Ba2Se3(110) surface (I41md), 6.4 Å slab / hybrid DFT (HSE06) / ionization energy: 4.6 eV